AgNiF₄ in P2₁/c; r2SCAN+rVV10; spin polarisation of the current along its most favourable direction: 0.0 %; maximum altermagnetic spin splitting: 0.00 eV; average altermagnetic (AM) splitting of opposite-spin bands: 0.000 eV; energy by which the lowest altermagnetic ordering is favored over its best non-AM competitor: -0.2 meV per magnetic atom
CrNbCl₂F₄ in C2/c; r2SCAN+U; spin polarisation of the current along its most favourable direction: 0.0 %; maximum altermagnetic spin splitting: 0.00 eV; average altermagnetic (AM) splitting of opposite-spin bands: 0.000 eV
O3-type KCrO₂; r²SCAN; spin polarisation of the current along its most favourable direction: 0.0 %; maximum altermagnetic spin splitting: 0.00 eV; average altermagnetic (AM) splitting of opposite-spin bands: 0.000 eV
NiWO4 in P-421m; r2SCAN+U; spin polarisation of the current along its most favourable direction: 0.0 %; maximum altermagnetic spin splitting: 0.00 eV; average altermagnetic (AM) splitting of opposite-spin bands: 0.000 eV; energy by which the lowest altermagnetic ordering is favored over its best non-AM competitor: -3.7 meV per magnetic atom
VOCl in Pmmn; r²SCAN; spin polarisation of the current along its most favourable direction: 0.0 %; maximum altermagnetic spin splitting: 0.00 eV; average altermagnetic (AM) splitting of opposite-spin bands: 0.000 eV
Rb₂CrCl₂F₄ in I4/mmm; r2SCAN+U; spin polarisation of the current along its most favourable direction: 0.0 %; maximum altermagnetic spin splitting: 0.00 eV; average altermagnetic (AM) splitting of opposite-spin bands: 0.000 eV
Ba₃CoNb₂O₉ in P-3m1; r²SCAN; spin polarisation of the current along its most favourable direction: 0.0 %; maximum altermagnetic spin splitting: 0.00 eV; average altermagnetic (AM) splitting of opposite-spin bands: 0.000 eV
V₃O₅ in Cmc2₁; r2SCAN+U; spin polarisation of the current along its most favourable direction: 0.0 %; maximum altermagnetic spin splitting: 0.00 eV; average altermagnetic (AM) splitting of opposite-spin bands: 0.000 eV; energy by which the lowest altermagnetic ordering is favored over its best non-AM competitor: -16.6 meV per magnetic atom